Computed values

PtF$_{6}$* + Si* -> PtF$_{5}$* + SiF* on Pt (111) was studied in rev-vdW-DF2 (remark: the saddle is only one stage's, and another may be higher; DFT didn't follow the whole path), where its Pt–F distance in the transition state, breaking bond equals 1.97 Å, its forming F-Si bond distance at the TS equals 2.59 Å, its magnitude of the TS imaginary frequency with the slab atoms held fixed equals 67 1/cm, its net Bader charge on the adsorbate in the activated complex equals -0.03 e and its ZPE correction to E$_{a}$,fwd equals -0.02 eV.